Ti20S21 in Imm2 / r2SCAN+rVV10 / atomic volume 14.9 Å3/atom
Ge2MoO6 in P21/c / r2SCAN+U / modulus of rigidity (G) 114 GPa / tensile modulus 295 GPa
Ti2Se3S3 in Pm / hybrid DFT (HSE06) / calculated minimum direct band gap 1.08 eV / calculated electronic band gap E_g with SOC included 0.88 eV
(001)-oriented TaSiAs surface in P4/nmm / DFT (r2SCAN) / vacuum work function 4.66 eV
Cu6MgO8 in Fm-3m / DFT (r2SCAN) / formation energy -1.00 eV atom⁻¹
TlPt3O4 in Fm-3m / DFT (r2SCAN) / mass per unit volume 12.48 g/cm3 / ΔE vs. competing phases -32 meV atom⁻¹ / cohesive energy E_c 4.49 eV atom⁻¹
Gd2LuMg2Si3O11N in I-4 / r2SCAN+U ΔSCF, scaled to measurement / predicted lowest Ce³⁺ 4f → 5d excitation energy 1.85 eV
IrBi2 in P21/c / DFT (r2SCAN) / hydrogen adsorption energy calculated with the r²SCAN functional -0.62 eV / CO adsorption energy using the regularized-restored SCAN (r²SCAN) functional -2.10 eV / ΔE(H*) − ΔE(CO*) computed with r2SCAN 1.48 eV
LuNi4Ag in F-43m / DFT (r2SCAN) / maximum local magnetic moment 0.40 μ_B / magnetization 0.20 T / magnitude of the spin polarization at the Fermi level 66 % / energy of the lowest non-ferromagnetic order relative to the ferromagnetic state 11 meV per magnetic atom
MAX-phase niobium germanium carbide / r2SCAN+rVV10 / total magnetic moment per atom 0.00 μB/atom
Si8O17 in Imm2 / DFT (r2SCAN) / formation energy -2.86 eV atom⁻¹
NaSc6RuI12 in P1 / hybrid DFT (HSE06) / calculated E_gap 1.03 eV
BaTa2O3(PO4)2 in R-3m / DFT (r2SCAN) / incompressibility 88 GPa
CaLa2O2 in I4/mmm / DFT (r2SCAN) / crystal elongation from the Wulff construction 1 / flatness of the Wulff construction 1.27 / mean specific surface energy of the Wulff polyhedron 0.49 J/m² / formation energy of a 5-nanometer particle -2.301 eV atom⁻¹ / sphericity of the Wulff shape 0.88 / area fraction of {001} facets in the Wulff shape 13 %
Hf2AlN MAX phase in P63/mmc, dilute limit of Cu doping / DFT (r2SCAN) / enthalpy of dissolution per Cu atom 0.67 eV / enthalpy of solution of Cu at saturation 1.16 eV / Cu impurity relaxation volume Ω_rel -1.6 Å3 / solution enthalpy difference (at saturation minus from the element) 0.49 eV
LaYI2Cl4 in R32, site: La1 / a calculation of Ce³⁺'s light (r2SCAN+U ΔSCF and a learned potential's force constants) / spectral width of each of the two Ce³⁺ luminescence bands at room temperature 320 meV
KLa2AuO4 in P-3m1 / hybrid DFT (HSE06) / calculated minimum direct band gap 4.08 eV / calculated electronic band gap E_g with SOC included 3.72 eV
Li13InNb14O28 in P3 / DFT (r2SCAN) / mass per unit volume 5.92 g/cm3 / ΔE vs. competing phases 133 meV atom⁻¹ / cohesive energy E_c 5.88 eV atom⁻¹
Si3C2S2 in P-4m2 / hybrid DFT (HSE06) / calculated minimum direct band gap 1.70 eV
Ta2WO8 in Cmcm / hybrid DFT (HSE06) / calculated minimum direct band gap 3.20 eV / calculated electronic band gap E_g with SOC included 3.12 eV
(111)-oriented La2Tm3Ru2 surface in P-1 / DFT (r2SCAN) / specific surface energy 0.94 J/m²
(331)-oriented MoRe2Al surface in Fm-3m / DFT (r2SCAN) / specific surface energy 2.99 J/m²
(110)-oriented LiSm2Ni2 surface in P4/mbm / RPBE (remark: relaxed again to a volume 9% larger than its try's) / nitrogen adsorption energy calculated with the RPBE functional -0.98 eV
CoGeTeO6 in Cm / r2SCAN+U / total magnetic moment per atom 0.00 μB/atom
ZrNbNi6 in Cmmm / DFT-PBEsol / total magnetic moment per atom 0.00 μB/atom
K12Hg2AsTe5 in R-3m / hybrid DFT (HSE06) / calculated minimum direct band gap 1.83 eV
EuSc22HfTe12Se24 in Pmm2 / hybrid DFT (HSE06) / calculated E_gap 1.00 eV
(20-21)-oriented Hf2TaW3 surface in P-3m1 / DFT (r2SCAN) / specific surface energy 2.61 J/m²
TaMo2Sn in P4/nmm, without spin polarization / DFT (r2SCAN) / mass per unit volume 10.83 g/cm3 / cohesive energy E_c 5.48 eV atom⁻¹ / N(E_F) 0.893 per eV per atom
Ca2Cd15Al2Si6O32 in P-1, neutral Cd vacancy, Cd-rich / DFT (r2SCAN) / defect formation enthalpy ΔH_f 2.94 eV
In8Bi in I4/mmm, (301) surface / DFT (r2SCAN) / oxygen adsorption energy calculated with the r²SCAN functional 0.05 eV
KGaSiTe4 in P4/nbm / r2SCAN+rVV10 / mean specific surface energy of the Wulff polyhedron 0.26 J/m² / Wulff area ratio A_{hkl}/A_total for the dominant form 44 % / flatness of the Wulff construction 1 / crystal elongation from the Wulff construction 2.26 / sphericity of the Wulff shape 0.85 / formation energy of a 5-nanometer particle -0.441 eV atom⁻¹